Formula & Symmetry & Case & Method & Remark & Atomic p spin population ρ$_p$ (PAW sphere) [electrons] \\
\hline
monoclinic HfO2 & P21/c & C on O's site next to La on Hf's site, charge 0, spin 1/2, on the O site with 4 Hf at a mean 2.20 Å, about C1 symmetry, nucleus: O with 4 Hf at 2.12 to 2.35 Å, 2.6 Å from the atom with the most spin & HSE06 & - & 0.020 \\
α-alumina & R$\bar{3}$c & Ge–F defect pair (Ge$_\text{Al}$–F$_\text{O}$), charge +1, spin 1/2, about C1 symmetry, nucleus: O with 3 Al at 1.85 to 1.99 Å and 1 Ge at 1.89 Å, 1.89 Å from the atom with the most spin & HSE06 & this charge is never the stable one & 0.088 \\